COS [R3m, no. 160], +1% biaxial strain in the (10-10) plane by HSE06+D3 => calculated lowest direct band-gap energy E_dir 6.397 eV